Calculated properties

compound	case	theory	remark	result
diamond (carbon)	substitutional tungsten impurity, total magnetization (μB): 0 for q = -2, 1 for q = -3	DFT (r2SCAN)	an unsure charge correction; one charge would lose its carrier to a band; such values missed their lab check	relaxation energy in charge state -2, from the equilibrium geometry of charge state -3 0.39 eV; electron–phonon coupling strength (Huang–Rhys factor) in charge state -2, from the geometry of charge state -3 11; effective mode energy in charge state -2, one-dimensional -2/-3 configuration coordinate 35 meV; relaxation energy in charge state -3, from the equilibrium geometry of charge state -2 0.49 eV; electron–phonon coupling strength (Huang–Rhys factor) in charge state -3, from the geometry of charge state -2 16; effective mode energy in charge state -3, one-dimensional -2/-3 configuration coordinate 30 meV
Cl transfer to the surface (SiCl4* → SiCl3* + Cl*) on the Si-terminated (112) slab of tetragonal MoSi2 with a preadsorbed F layer of 14.5 atoms nm⁻²	A = 1.24 nm²	RPBE//rev-vdW-DF2	the surface itself rearranges; the layer has a lower arrangement that the search missed; the saddle has no imaginary mode on a rigid slab; may include a further rebuilding of the surface; the saddle is mainly another motion than the bond's breaking; the reactant is unbound in this method, so this means little	transition-state energy relative to the adsorbed reactant 3.96 eV